Computed values

crystal, symmetry, system, method, result
C54 Al2Ru, -, "biaxial ε_∥ = -2%, (001) plane", rSCAN, energy difference ΔE with respect to the unstrained lattice 14.15 meV atom⁻¹; average of the two in-plane principal stresses (tension taken as positive) -8.606 GPa
delta-GaSe, -, +1% strain applied along the [11-20] axis, PBEsol+D3, energy difference ΔE with respect to the unstrained lattice 0.561 meV atom⁻¹; uniaxial stress (tension positive) 0.856 GPa
zirconium titanium oxide (ZrTiO4), C2, "ε_biax = +3% in the (001) plane, all other strains zero", PBEsol, energy difference ΔE with respect to the unstrained lattice 22.66 meV atom⁻¹; average of the two in-plane principal stresses (tension taken as positive) 8.582 GPa
Cu4Cs4Te3Se, Cm, -4.5% axial strain along [100] at fixed cross-section, r2SCAN, energy difference ΔE with respect to the unstrained lattice 6.151 meV atom⁻¹; uniaxial stress (tension positive) -1.096 GPa
gallium aluminum phosphide (GaAlP2), P3m1, +1% strain applied along the [11-20] axis, r2SCAN, energy difference ΔE with respect to the unstrained lattice 0.873 meV atom⁻¹; uniaxial stress (tension positive) 1.417 GPa
scandium indium zinc selenide (ScInZnSe3), Cmcm, "biaxial ε_∥ = +1%, (010) plane", r²SCAN+rVV10, energy difference ΔE with respect to the unstrained lattice 1.349 meV atom⁻¹; average of the two in-plane principal stresses (tension taken as positive) 0.883 GPa
InGaSe2, P3m1, +4.5% shear strain between [11-20] and [0001], r²SCAN+D3(BJ), energy difference ΔE with respect to the unstrained lattice 1.430 meV atom⁻¹; shear stress component 0.349 GPa
CuBC4N4, P-43m, "biaxial ε_∥ = +1.2%, (111) plane", N12, energy difference ΔE with respect to the unstrained lattice 0.859 meV atom⁻¹; average of the two in-plane principal stresses (tension taken as positive) 0.899 GPa
SnHfS2Se2, Cm, -4.5% axial strain along [001] at fixed cross-section, HSE06+D3(BJ), energy difference ΔE with respect to the unstrained lattice 18.16 meV atom⁻¹; uniaxial stress (tension positive) -5.801 GPa
ZnSc2GeN4, I-4, "biaxial ε_∥ = +2.4%, (110) plane", MACE-MPA-0 (machine-learned potential), energy difference ΔE with respect to the unstrained lattice 9.279 meV atom⁻¹; average of the two in-plane principal stresses (tension taken as positive) 4.819 GPa
ScSbO4, Cmmm, -0.8% uniaxial strain along [010], r2SCAN, energy difference ΔE with respect to the unstrained lattice 0.855 meV atom⁻¹; uniaxial stress (tension positive) -2.503 GPa
silver lead oxide (Ag2PbO2), C2/c, "ε_biax = +2.4% in the (010) plane, all other strains zero", r2SCAN, energy difference ΔE with respect to the unstrained lattice 8.728 meV atom⁻¹; average of the two in-plane principal stresses (tension taken as positive) 3.125 GPa
Ga3InSb3As, Pmm2, +1.5% strain applied along the [100] axis, SOGGA, energy difference ΔE with respect to the unstrained lattice 1.350 meV atom⁻¹; uniaxial stress (tension positive) 1.000 GPa
potassium silver antimonide (K2AgSb), Cmcm, -1.5% strain applied along the [100] axis, WC, energy difference ΔE with respect to the unstrained lattice 0.910 meV atom⁻¹; uniaxial stress (tension positive) -0.603 GPa
GaIn3SbAs3, Amm2, "biaxial ε_∥ = +2.4%, (100) plane", SevenNet-0 (machine-learned potential), energy difference ΔE with respect to the unstrained lattice 7.423 meV atom⁻¹; average of the two in-plane principal stresses (tension taken as positive) 1.639 GPa
calcium nitride (Ca3N2), P-3m1, "biaxial ε_∥ = -2.4%, (10-10) plane", r²SCAN+D3(BJ)-ATM, energy difference ΔE with respect to the unstrained lattice 3.411 meV atom⁻¹; average of the two in-plane principal stresses (tension taken as positive) -1.313 GPa